According to r2SCAN+rVV10, AuVO4 [Cc, monoclinic] has a calculated minimum direct band gap with spin-orbit coupling of 1.94 eV.